Calculated properties

1. Zr3VN4 (space group Pm-3m): LDA (remark: not the ground state; doubtful: it includes the strain energy of another functional's geometry) mixing energy relative to ZrN and VN in the Fm$\bar{3}$m structure 110.1 meV/atom